First-principles data

With DFT-r2SCAN, we obtain for a Zn atom (neighbours O at 1.94, 1.98, 2.00, 2.20 and 2.27 Å; H at 1.79 Å; nearest metal Ga at 2.88 Å; 1.79 Å from the defect) at interstitial H (charge 0; as H on metal; nearest metals Zn at 1.8 Å, Zn at 1.8 Å, Zn at 2.8 Å, Ga at 3.1 Å and Ga at 3.1 Å) in InGaZnO₄ in a low-density amorphous state at 5.53 g/cm³ (remark: a learned potential made the glass; the structure isn't a minimum in HSE06; this form is never the stable one in HSE06) an integrated s spin density within the atom's PAW sphere of -0.013 electrons, a p contribution to the atom's net spin in its projector augmented-wave (PAW) sphere of -0.009 electrons and a d spin density integrated over the atom's PAW sphere of 0.097 electrons.
Calculations on an O atom (neighbours Zn at 2.02 Å (which has 4 O), In at 2.21 Å (5 O), In at 2.21 Å (4 O), In at 2.23 Å (6 O); 3.27 Å from the defect) at an O vacancy (charge +1; the missing O was bonded to 2 In and 2 Zn; nearest metals Zn at 2.0 Å, In at 2.0 Å, In at 2.4 Å, Zn at 2.8 Å and In at 3.4 Å) in amorphous indium gallium zinc oxide with an atomic ratio of In:Ga:Zn = 2:1:3 with LAK on r2SCAN geometries (remark: a learned potential made the glass; it may ionize in a larger cell; this form is never the stable one in HSE06) yield an integrated s spin density within the atom's PAW sphere of 0.011 electrons and a p contribution to the atom's net spin in its projector augmented-wave (PAW) sphere of 0.060 electrons.
Calculations on an In atom (neighbours O at 2.10, 2.12, 2.14, 2.20, 2.23 and 2.27 Å; nearest metal In at 3.07 Å; 4.95 Å from the defect) at an O vacancy (charge +1; the missing O was bonded to 1 Ga and 3 Zn; nearest metals Ga at 1.6 Å, Zn at 2.0 Å, Zn at 2.1 Å, Zn at 2.3 Å and Zn at 3.3 Å) in amorphous indium gallium zinc oxide with an atomic ratio of In:Ga:Zn = 1:1:2 with LAK on r2SCAN geometries (remark: a learned potential made the glass; this form is never the stable one in HSE06) yield an integrated s spin density within the atom's PAW sphere of 0.002 electrons, a p contribution to the atom's net spin in its projector augmented-wave (PAW) sphere of 0.001 electrons and a d spin density integrated over the atom's PAW sphere of 0.001 electrons.
With LAK on r2SCAN geometries, we obtain for an O atom (neighbours Ga at 1.79 Å (which has 4 O), Zn at 1.93 Å (3 O), Zn at 1.96 Å (4 O); 3.35 Å from the defect) at an O vacancy (charge +1; the missing O was bonded to 4 Zn; nearest metals Zn at 1.9 Å, Zn at 1.9 Å, Zn at 2.1 Å, Zn at 2.8 Å and Ga at 3.3 Å) in amorphous oxide of Ga and Zn in the atomic ratio 1:1 (remark: a learned potential made the glass; this form is never the stable one in HSE06) an integrated s spin density within the atom's PAW sphere of 0.005 electrons and a p contribution to the atom's net spin in its projector augmented-wave (PAW) sphere of 0.053 electrons.